Computed values

HSE06 predicts that Zr2FeIn (space group #123) has a computed band-gap energy of 0.0 eV.
HSE06 gives the (100) facet of Mg2Sn2GeO8 (space group #12) (5.0 Å film) a computed band-gap energy of 4.6 eV.
HISS gives neutral V_N (site 3 of 3) in Hf4ZrC2N3 (space group #107) (50-atom cell) a density of states within about 0.4 eV of the Fermi energy of 0.198 states/eV per atom.
HSE06 predicts that the (110) facet of In2SeS (space group #31) (11.4 Å film) has an electron affinity (EA) of 4.7 eV.